Calculated properties

the study of adsorption in HSE06 (starting from r2SCAN's structures) predicts that the (100) C15 YNi2 surface has a DFT-HSE06 adsorption energy of atomic hydrogen of -1.06 eV.